Simulation summary

* reaction Rh(acac)(cod)* → Rh(cod)* + acac* on Rh(211), acac: acetylacetonate, cod: 1,5-cyclooctadiene: rev-vdW-DF2 (remark: this method missed its lab check; the barrier may be too low, as DFT didn't follow the whole path) activation energy from the adsorbed reactant 0.23 eV, Ea,app (from the gas-phase reactant) -3.28 eV